Calculated properties

Formula, Case, Functional, Remark, Energy of the initial state relative to the neutral site alone and H2O in the gas [eV], Energy of the final state relative to the neutral site alone and H2O in the gas [eV]
regular Hf–O bond near the interface between amorphous SiO2 and amorphous HfO2 on top of it, "2.1 Å into the amorphous HfO2 from interface 1, total charge 0, reaction: among the atoms of Hf-O + H2O, a step that breaks Hf-O, Hf-O, Hf-O and O-H and forms Hf-O, Hf-O, Hf-O, Hf-O, Hf-O and O-H", RPBE, one path at one site in one model; not checked against measurements, 0.54, 2.12